Calculated properties

RPBE//r2SCAN+rVV10 run on clean MgO(100) surface, etch step HCl(g) → Cl (on 1 Mg) + H (on 1 O) (HCl splitting its H-Cl bond, starting over Mg and O), 1.41 nm² cell (remark: not checked against measurements) finished: reaction energy from separated reactants to product = -0.79 eV